{"compound": "o-HfO₂", "space_group": "No. 29", "system": "point defect Hᵢ, net magnetization 1 μB (q = 0), 0 μB (q = -1), metastable geometry for q = 0", "method": "r²SCAN + one-dimensional multiphonon theory with HSE06 coupling", "remark": "one charge is never the lowest (negative U); from an extrapolated curve; other routes probably dominate; near or past the s-wave limit, so it only shows fast capture; such values missed their lab check badly, and real capture can be far faster", "direct multiphonon capture cross-section at 300 K (hole capture at charge -1) [cm²]": 1.9e-13}